{"compound": "tetragonal SrMgGa3", "space_group": "I-4m2", "method": "r²SCAN", "calculated density [g cm⁻³]": 4.854, "mean NN distance [Å]": 2.766, "lattice parameter along the a axis [Å]": 4.383, "unit-cell edge length c [Å]": 11.44, "avg. 1NN shell distance (Ga site) [Å]": 2.684}
{"compound": "SrPdZn3", "space_group": "I4mm", "method": "r²SCAN", "calculated density [g cm⁻³]": 6.476, "mean NN distance [Å]": 2.704, "lattice parameter along the a axis [Å]": 4.339, "unit-cell edge length c [Å]": 10.63, "avg. 1NN shell distance (Zn site) [Å]": 2.763}